First-principles data

Q: What does rVV10 give for Sn2VTaSe8 in #2 (remark: doubtful: the cell and its end members may not have kept one structure)?
A: The energy of mixing from TaSnSe4 and VSnSe4 in the C2/m structure is -3.104 meV/atom.